DFT results

cubic lithium hydride (space group Fm3̄m, no. 225) | r2SCAN | highest zone-center phonon frequency of the computed cell 1067 1/cm